compound, symmetry, method, result
TlFeO₃, "Pnma, orthorhombic", r2SCAN+U shifted to the HSE06 gap, refractive index at long wavelengths 2.54; electronic permittivity 6.45; refractive index at 589 nm 2.82; birefringence at long wavelengths 0.074; birefringence at 589 nm 0.041; onset of direct absorption at 1 per μm 2.27 eV
tetragonal spinel LiZnNbO₄, -, r²SCAN, distance to the next valence band 0.13 eV
Zr₄NiGe, "I422, tetragonal", r²SCAN, states at the Fermi level 1.03 per eV per atom
NbPtSe4, Cm, r2SCAN+rVV10, volume 22 Å³ per atom